Computed values

At the GGA-PBEsol level, the (10-11) surface of Pt3Te2 (R32) (14.1 Å film) shows a WF of 4.51 eV.

According to r²SCAN, MoPt3 (P4/mmm, no. 123) has a cell parameter a of 2.750 Å and a lattice constant c of 8.054 Å. When it is measured, a = 3.897, c = 3.936 Å.

At the HSE level, neutral niobium on the tin site in Nb5SnGe2 (Fmmm, no. 69) (supercell size: 32 atoms) shows a density of states within about 0.4 eV of the Fermi energy of 0.376 states/eV per atom.

According to PET-MAD-S 1.6 (machine-learned potential), SrCu2Sn (R-3m) has a bulk modulus B0 of 57 GPa.

At the optB88-vdW level, a ruthenium-on-vanadium substitution in Hf3Ti2VN6 (P3m1, no. 156) (sublattice concentration 1/4) shows a density of states within about 0.4 eV of the Fermi energy of 0.390 states/eV per atom, a spin polarization near the Fermi level of 5.46 %, a total magnetic moment per cell of 1.903 μ_B and a largest local magnetic moment (spin contribution) of 0.570 μ_B.

At the HSE level, LaIr2GeP (100) (P4/nmm, no. 129) (film 8.3 angstroms in thickness) shows a density of states within about 0.2 eV of the Fermi energy of 0.356 states/eV per atom.

At the LDA level, Heusler VNi2Al (remark: doubtful: it includes the strain energy of another functional's geometry) shows a ΔHf of -0.40 eV per atom.

According to r²SCAN, a neutral barium-site vacancy in BaPd2Ag4 (I4/mmm, no. 139) (supercell size: 28 atoms) has a density of states within about 0.4 eV of the Fermi energy of 0.348 states/eV per atom.

At the GGA-PBEsol level, a lithium-on-hafnium substitution in B1 hafnium monocarbide (sublattice concentration 1/16) shows a density of states within about 0.4 eV of the Fermi energy of 0.253 states/eV per atom.

At the r²SCAN level, the (110) surface of PtHg (P4/mmm) (12.6 Å film) shows a WF of 4.72 eV.

According to BEEF-vdW, PbSn2ZnSe2S2 (P1, no. 1) (remark: doubtful: it includes the strain energy of another functional's geometry) has an E_mix (ref. PbSn2ZnS4 and PbSn2ZnSe4, both Cm) of 2.588 meV atom⁻¹.

According to r²SCAN, a neutral mercury-site vacancy (site 1 of 3) in Hg3ZnSe2Te2 (Pm, no. 6) (supercell size: 32 atoms) has a computed HOMO-LUMO gap of 0.000 eV.